Simulation summary

Be4Ti5B8O26 (I-4) | r2SCAN+U | formation energy: -2.90 eV/atom
C3Cr4N (P-6m2, hexagonal), spin-orbit: if heavy | r²SCAN | resistivity at 300 K of a square wire 8 nm wide in r2SCAN, with any correction for spin-orbit coupling: 10.6 μΩ cm
Pt4Se3Te (Cm, monoclinic), spin-orbit: if heavy | the Boltzmann equation for a metal (on r2SCAN's electron-phonon coupling, with PBEsol's spin-orbit correction) | phonon-limited resistivity at 300 K in r2SCAN, with any correction for spin-orbit coupling: 27.58 μΩ cm | phonon-limited resistivity at 300 K along the best direction: 18.57 μΩ cm | ratio of the highest to the lowest resistivity by direction: 3.00 | mean free path of electrons at 300 K in r2SCAN, with any correction for spin-orbit coupling: 5.5 nm | Drude lifetime of the electrons at 300 K in r2SCAN, with any correction for spin-orbit coupling: 9.0 fs | resistivity at 300 K of a square wire 8 nm wide in r2SCAN, with any correction for spin-orbit coupling: 28.7 μΩ cm
YHfPd6 (Fm-3m) | r²SCAN | volume: 16.4 Å³/atom
zinc-blende MgSe | r2SCAN+rVV10 | density: 3.29 g/cm³ | energy above competing phases: 24 meV/atom | cohesive energy: 3.71 eV/atom [measured: MgSe (phase not stated): density 4.268 g/cm³, cohesive energy 662 kJ/mol, or 3.43 eV per atom (heats of formation)]
BaTa6O16 (Amm2) | r2SCANh | calculated least direct gap: 4.33 eV | calculated band gap with spin-orbit coupling: 3.56 eV | density: 8.19 g/cm³ | energy above competing phases: 6 meV/atom
GaGe5Mn6Tm (Cmm2, orthorhombic) | r²SCAN | bulk modulus: 67 GPa
AgCaLaS2Se (Pnma, orthorhombic) | r²SCAN | magnetic moment: 0.00 μB/atom
NaSbTe2 (Fd-3m, cubic) | r2SCAN+rVV10 | volume: 30.9 Å³/atom
BaLaGaO4 (P212121) | r²SCAN | bulk modulus: 107 GPa
LiVN2 (I-42d) | r²SCAN | formation energy: -1.00 eV/atom
As3Mg6P (P-3m1, trigonal), temperature: 300 | Boltzmann equation in r2SCAN+rVV10 | mean lattice thermal conductivity at 300 K by the Boltzmann equation in r2SCAN: 1.29 W/(m K) | lattice thermal conductivity in its worst direction at 300 K by the Boltzmann equation in r2SCAN: 1.24 W/(m K) | ratio of the best direction's lattice thermal conductivity to the worst's at 300 K by the Boltzmann equation in r2SCAN: 1.12 | mean width of the phonons, as a share of their frequency, at 300 K by the Boltzmann equation in r2SCAN: 6.04 % | share of the lattice thermal conductivity that is tunnelling between modes at 300 K by the Boltzmann equation in r2SCAN: 31.37 %
I2In2MgSe2 (R-3m, rhombohedral) | HSE06 | calculated band gap: 1.75 eV
α-O6P2Zn | HSE06 | magnetic moment: 0.00 μB/atom
LaNb7O19 (P321) | HSE06 | formation energy: -2.86 eV/atom
Cd2LiTe4Y (P-3m1, trigonal) | r2SCAN+rVV10 | shear modulus: 12 GPa | Young's modulus: 33 GPa
TiTaVC3 (P3m1), spin-orbit: if heavy | Eliashberg theory (on r2SCAN's linear response, with PBEsol's spin-orbit correction) | coherence length without defects in r2SCAN, with any correction for spin-orbit coupling: 48 nm | spread of the superconducting gap over the Fermi surface in r2SCAN, with any correction for spin-orbit coupling: 32 % | product of λ and the phonons' mean square energy in r2SCAN, with any correction for spin-orbit coupling: 1157 meV²
Cd4LuMg2NaTe8 (P-3m1, trigonal) | r2SCAN+rVV10 | shear modulus: 14 GPa | Young's modulus: 37 GPa
NaLi2PO4 (Pmn21) | r²SCAN (remark: without LO-TO splitting) | highest zone-center phonon: 1084 cm-1
H2Mg (Cmce, orthorhombic) | r²SCAN | magnetic moment: 0.00 μB/atom
Be5CoNi3 (I4mm, tetragonal) | r²SCAN | resistivity at 300 K of a square wire 8 nm wide in r2SCAN: 23.4 μΩ cm
CdCo2In5(011) surface (Cccm, orthorhombic) | r²SCAN | work function: 4.04 eV
Br2NiPtS2 (P-3m1, trigonal), temperature: 300 | Boltzmann equation in the hybrid HSE06+D3 | mean width of the phonons, as a share of their frequency, at 300 K by the Boltzmann equation in HSE06: 0.63 % | share of the lattice thermal conductivity that is tunnelling between modes at 300 K by the Boltzmann equation in HSE06: 0.28 %
Ba8CuPt3 (R-3m, rhombohedral) | optB86b-vdW | formation energy: -0.50 eV/atom
Ba3Cs2O(010) surface (Pmmn, orthorhombic) | r²SCAN | work function: 1.96 eV
CuNa2O4Ti (C2/m, monoclinic) | r2SCAN+U | bulk modulus: 113 GPa
AsPRu (Pmn2_1, orthorhombic) | r²SCAN | density: 7.30 g/cm³ | energy above competing phases: 6 meV/atom | cohesive energy: 4.75 eV/atom [measured: AsPRu (loellingite, Pnnm): density 7.41 g/cm³ (298 K)]
Br3S3TiZr2 (Pmmn, orthorhombic) | a learned potential, on a structure that the potential relaxed and DFT didn't | volume by a learned potential, on a structure that it relaxed and DFT didn't: 22.99 Å³ per atom | formation energy by a learned potential, on a structure that it relaxed and DFT didn't: -1.638 eV per atom | energy above rivals by a learned potential, on a structure that it relaxed and DFT didn't: 31 meV per atom
IrLa6O12 (R-3, rhombohedral) | Boltzmann equation in r2SCAN (remark: without scattering by spins) | ratio of the best direction's lattice thermal conductivity to the worst's at 300 K by the Boltzmann equation in r2SCAN: 1.26 | lattice thermal conductivity in its worst direction at 300 K by the Boltzmann equation in r2SCAN: 3.71 W/(m K) | mean lattice thermal conductivity at 300 K by the Boltzmann equation in r2SCAN: 4.03 W/(m K)
HfLuN2 (P4/mmm, tetragonal), spin-orbit: if heavy | the bands' velocities (r2SCAN, with PBEsol's spin-orbit correction) | plasma energy in r2SCAN, with any correction for spin-orbit coupling: 6.72 eV
dolomite-type B2BaO6Ti (R-3, rhombohedral) | r2SCAN with the gap of HSE06, with independent particles | highest principal long-wave refractive index: 1.93 | energy of the single oscillator that stands for its dispersion: 8.6 eV
As2B5O26P4PtV (P2, monoclinic) | HSE06 | calculated band gap: 2.33 eV